Computed values

According to LAK with a full core hole on r2SCAN geometries, an O atom (neighbours Ga at 1.87 Å (which has 4 O), Ga at 1.91 Å (3 O), In at 2.12 Å (5 O); 3.0 Å from the defect) at an O vacancy (charge 0; the missing O was bonded to 1 In, 1 Ga and 1 Zn; nearest metals Ga at 1.5 Å, Zn at 1.7 Å, In at 2.1 Å, Ga at 2.8 Å and Ga at 3.3 Å) in low-density amorphous structure of InGaZnO$_{4}$ at 5.53 grams per cubic centimetre (remark: such values missed their lab check; a learned potential made the glass) has a shift in the O K-edge absorption threshold with respect to the same atom without the defect of -0.44 eV and a defect-induced shift of the same atom's O K-edge absorption centroid of 0.01 eV.